crystal, symmetry, functional, volume per atom [Å3/atom]
K2Tl2Al3Si3O12Cl, P23, r2SCAN, 17.7